Simulation summary

[transition-state theory with Eckart tunneling on PBE0-D3(BJ)//ωB97X-D3(BJ)] gas-phase abstraction Ru(PhEt)(chd) + OH → Ru(cyclo[C(CHCH3)CHCHCHCHCH])(chd) + H2O, PhEt: ethylbenzene, chd: 1,3-cyclohexadiene (remark: not checked against measurements; in ωB97M-V at 300 °C it's limited by collisions, so only an upper bound; overstated, as the saddle lies below the reactants; a second search found a slower path, over a saddle): log₁₀[k∞(100 °C)/(cm³ molec⁻¹ s⁻¹)] = -9.3, log₁₀[k∞(200 °C)/(cm³ molec⁻¹ s⁻¹)] = -9.2, log₁₀[k∞(300 °C)/(cm³ molec⁻¹ s⁻¹)] = -9.2, log₁₀[k∞(400 °C)/(cm³ molec⁻¹ s⁻¹)] = -9.2
[ωB97M(2) with measured sublimation enthalpies] the reaction Ru(dmpd)2(g) + 3 H2(g) → Ru(s) + 7 C2H4(g), dmpd: 2,4-dimethylpentadienyl (remark: the same calculation in ωB97M-V missed its lab check): ΔH_298K for the reaction = 2.85 eV
[scalar-relativistic r2SCAN] two-atom system of uncharged O and Ag in free space, lowest electronic state found, head-on collision, by centre-of-mass energy (remark: not checked against measurements): internuclear separation at closest approach for E = 1 eV = 1.518 angstrom, internuclear separation at closest approach for E = 3 eV = 1.440 angstrom, internuclear separation at closest approach for E = 10 eV = 1.289 angstrom, internuclear separation at closest approach for E = 30 eV = 1.099 angstrom, internuclear separation at closest approach for E = 100 eV = 0.861 angstrom, internuclear separation at closest approach for E = 300 eV = 0.655 angstrom
[GGA-PBEsol] the Σ5 (670)/(9-20)[001] asymmetric tilt grain boundary in fcc Al (remark: not checked against measurements): work of separation = 1.79 J/m²
[r2SCAN+rVV10] gaseous diiodosilane (SiH2I2), I atom (bonded to Si; one of 2 alike), isolated molecule: I–Si bond length = 2.44 angstrom
[rev-vdW-DF2] star-C4 adsorbed on Si-terminated CoSi2(111), star-C4: three bare carbon atoms around a fourth: d(C_ads–Si_surf), shortest = 1.84 angstrom, d(C_ads–Co_surf), shortest = 1.87 angstrom, C-C bond length of the adsorbed species = 1.43 angstrom
[rev-vdW-DF2] the reaction ZnCl2* → ZnCl* + Cl* on Co(0001) (remark: this method missed its lab check; the saddle is mainly another motion than the bond's breaking; further bonds break past the saddle): forward activation barrier from the adsorbed reactant = 0.02 eV, ETS relative to the gas-phase reactant = -1.53 eV
[ωB97M-V//r2SCAN+rVV10] PH3 on α-cristobalite SiO2(101) with 2.4 trimethylsiloxy and 2.4 OH groups per nm², coverage 0.61 per nm², intact (remark: not checked against measurements; one of several forms of this termination): adsorption energy, negative when adsorption is favourable = -0.37 eV